Calculated properties

crystal	symmetry	case	method	remark	result
tetragonal ordered W0.5Mo1.5N	P-4m2	P-4m2 order with 33% unlike pairs	DFT (PBE)	-	density of electronic states g(E) within roughly 0.4 eV on either side of the Fermi level 0.636 states/eV per atom
trigonal Hf3MoS8	P-3m1	-	rVV10	-	density of electronic states g(E) within roughly 0.4 eV on either side of the Fermi level 0.258 states/eV per atom; isotropic shear modulus μ (Hill approximation) 27.49 GPa; Hill Young's modulus E_H 67.71 GPa; elastic tensor component C11 140.3 GPa; elastic tensor component C12 28.75 GPa; elastic tensor component C13 12.26 GPa
CuGe2Pb3O6	P4mm	-	LDA+U	doubtful	density of electronic states g(E) within roughly 0.4 eV on either side of the Fermi level 0.137 states/eV per atom; spin polarisation in the vicinity of the Fermi level -10.90 %
monoclinic GeSi7Sn4	Cm	+2% uniaxial strain along [010], other dimensions held	r2SCAN meta-GGA	-	density of electronic states g(E) within roughly 0.4 eV on either side of the Fermi level 0.083 states/eV per atom; strain energy 3.556 meV atom⁻¹; longitudinal stress in uniaxial tension (+) or compression (−) 2.392 GPa
hexagonal SeSn3Zr5	P6_3/mcm	-0.8% biaxial strain in the (0001) plane	DFT (PBEsol)	-	density of electronic states g(E) within roughly 0.4 eV on either side of the Fermi level 0.473 states/eV per atom; strain energy 2.402 meV atom⁻¹; mean in-plane stress (negative in compression) -2.298 GPa
tetragonal AlAsGaN	I-4m2	-	r2SCAN meta-GGA	-	density of electronic states g(E) within roughly 0.4 eV on either side of the Fermi level 0.095 states/eV per atom
cubic Al2NV3	P4_132	on the lattice of V3Ga2N	DFT (PBE)	-	density of electronic states g(E) within roughly 0.4 eV on either side of the Fermi level 0.580 states/eV per atom
orthorhombic MoSe9Te2	Cmmm	-	r2SCAN meta-GGA	-	density of electronic states g(E) within roughly 0.4 eV on either side of the Fermi level 1.004 states/eV per atom
rhombohedral Co3Zn2	R-3m	spins ferromagnetic	DFT (PBE)	-	density of electronic states g(E) within roughly 0.4 eV on either side of the Fermi level 0.946 states/eV per atom; spin polarisation in the vicinity of the Fermi level -56.36 %; maximum atom-resolved spin moment 1.556 μ_B
monoclinic HfO4V	Pc	-	DFT (PBEsol)	-	density of electronic states g(E) within roughly 0.4 eV on either side of the Fermi level 0.348 states/eV per atom; spin polarisation in the vicinity of the Fermi level 97.24 %; maximum atom-resolved spin moment 0.752 μ_B
trigonal CN2NbW2	P3m1	at 2 GPa	BLYP	-	density of electronic states g(E) within roughly 0.4 eV on either side of the Fermi level 0.514 states/eV per atom
C14 HfFe2	P63/mmc	+2.25% uniaxial strain along [0001], other dimensions held	DFT (PBE)	doubtful	density of electronic states g(E) within roughly 0.4 eV on either side of the Fermi level 0.853 states/eV per atom; strain energy 5.820 meV atom⁻¹